Simulation summary

According to PBEsol, Pca2₁ ZrO2 with Ge on 6.25% and Ti on 6.25% of the cation sites (fully relaxed, one Zr28Ge2Ti2O64 special quasirandom structure (SQS), single-domain, x_1 along the long axis and x_3 along P, with P referenced to fluorite) (remark: not checked against measurements) has a d33,f (clamped film, along c) of -8.26 pm/V.
At the r²SCAN+rVV10 level, Pca2₁ Hf0.5Zr0.5O2 with Y on 9.38% and V on 9.38% of the cation sites (fully relaxed, one Hf13Zr13Y3V3O64 special quasirandom structure (SQS), single-domain, x_1 along the long axis and x_3 along P, with P referenced to fluorite) (remark: not checked against measurements; the polar phase is strongly distorted; functionals disagree widely) shows a d33,f (clamped film, along c) of -20.70 pm/V.